Simulation summary

DD-r2SCANH predicts that Na₂H₄AlO₄Cl [P4/nmm] has a calculated band gap of 9.08 eV.

v2-sregTM predicts that In12C2P3N [P1] (+2.4% biaxial strain in the (001) plane) has a calculated band gap of 0.00 eV.

r2SCAN-L gives Nb3Cr [Immm] a calculated band gap of 0.00 eV.

HSE06@PBE gives SnZrS₂Se₂ [P3m1] (+2.4% biaxial strain in the (0001) plane, other dimensions held) a calculated band gap of 1.46 eV.

DFT (PBEsol) predicts that TiRu8 [I4/mmm] has a calculated band gap of 0.00 eV.

DFT (PBEsol) gives B₂Al₅As₄P₃ [R3m] a calculated band gap of 0.42 eV.

r2SCAN0 gives WHgO₄ [I4₁/a] a calculated band gap of 4.50 eV.

DFT (PBEsol) gives Ba₅As₂OSe [P4/mmm] a calculated band gap of 0.54 eV.

PBEsol+U predicts that Ti₂CaBaO₆ [Pmm2] (+2.4% biaxial strain in the (100) plane) has a calculated band gap of 2.82 eV.

evGW0@r2SCAN gives CO2 [Pbcn] a calculated band gap of 11.02 eV.

DFT (PBEsol) gives HfZrPtCo [F-43m] a calculated band gap of 0.00 eV.

HSEsol gives GaIn₃Sb₄ [I4̄2m] (-2% uniaxial strain along [110]) a calculated band gap of 0.17 eV.

AM05 gives Ru2CuAl6 [C2/m] (+2.4% uniaxial strain along [100], other dimensions held) a calculated band gap of 0.00 eV.

hybrid DFT (HSE06) gives MoWNb₂O₈ [Cmmm] a calculated band gap of 0.00 eV.

LDA (VWN) gives ZrSb [P213] a calculated band gap of 0.00 eV.

hybrid DFT (HSE06) predicts that Pb2Zn6Se4Te3S [Fmm2] has a calculated band gap of 1.71 eV.

hybrid DFT (HSE06) predicts that Cd₄HgS₂Te₃ [R3m] (on the lattice of HgZn4S2Te3) has a calculated band gap of 0.53 eV.

r2SCAN0 gives Cd₆Sr₂RaAs₆ [P3̄1m] a calculated band gap of 1.59 eV.

DFT (PBEsol) gives InGa6P7 [I-4m2] (+2% biaxial strain in the (110) plane) a calculated band gap of 1.15 eV.

mBEEF predicts that SnInTe₂ [P4/mmm] has a calculated band gap of 0.00 eV.

DFT (r2SCAN) gives CoRu₃WTi₃ [P4mm] a calculated band gap of 0.00 eV.

hybrid DFT (HSE06) gives FeZr₃Se₆ [R3̄] a calculated band gap of 0.00 eV.

WC gives LiS₈ [Cm] (at 1.5 GPa) a calculated band gap of 0.00 eV.

SCAN0 gives Sr3HfMn2O9 [P-3m1] a calculated band gap of 4.20 eV.

RS-DDH gives CdAgSbS₄ [I4̄] a calculated band gap of 2.33 eV.

hybrid DFT (HSE06) gives BiAgSrBa [F4̄3m] (+2% biaxial strain in the (111) plane) a calculated band gap of 0.22 eV.

DFT-LDA predicts that Cd4MgHgBe2Te8 [Imm2] has a calculated band gap of 0.70 eV.

DFT (PBEsol) gives Hg₃CoTi₄ [P4/mmm] (remark: doubtful: it relaxed to a cell whose proportions differ from the given one's by over 8%) a calculated band gap of 0.00 eV.

PBEsol+DMFT gives IrRu₂Ti₃ [I4/mmm] (+1.2% biaxial strain in the (001) plane) a calculated band gap of 0.00 eV.

GW (G0W0@HSE06) gives KSbI₄ [C2/m] (-0.75% biaxial strain in the (100) plane) (remark: doubtful: the k-points may have missed a band edge, or a crossing of bands) a calculated band gap of 2.92 eV.

DFT (r2SCAN) predicts that MoNb₅C₃N₃ [P3m1] has a calculated band gap of 0.00 eV.

hybrid DFT (HSE06) gives Cd2Zn5Te7 [R3m] (+0.5% biaxial strain in the (0001) plane) a calculated band gap of 1.78 eV.